Calculated properties

formula	symmetry	system	theory	calculated maximum gap around the Fermi energy [eV]	calculated occupied-unoccupied gap [eV]
LiH	I4/mmm	under -1% of biaxial strain in the (001) plane	HSE06	3.811	3.811